crystal	space group	functional	energy relative to the rock-salt phase [meV per atom]
SrO	Pm3̄m	PET-OMat-S (machine-learned potential)	425.4